First-principles data

r2SCAN+rVV10 gives Sn2SeS3 (space group Pmn2_1) a nearest-neighbour Sn–S distance of 2.57 Å and a nearest-neighbour Sn–Se distance of 2.68 Å.
r2SCAN gives a dilute Se solute in V2AlC MAX phase (space group P63/mmc) (remark: it replaces Al) a heat of solution ΔH_sol at the solubility limit of 2.25 eV and a solute relaxation volume of -0.3 Å³ per solute atom.